Simulation summary

## few-layer WS₂ (5 layers, stacked AbA BaB AbA BaB AbA), sites labeled bottom to top, uppercase for anions and lowercase for cations
rev-vdW-DF2 results
remark: not checked against measurements
valence band maximum relative to the vacuum above: -5.373 eV
conduction band minimum relative to the vacuum above: -4.316 eV